DFT results

amorphous Ca0.9Sc0.1O1.05 on Ge / dielectric-dependent PBE0 (remark: a learned potential made the glass; this method failed its lab check) / theoretical band gap of the dielectric: 4.971 eV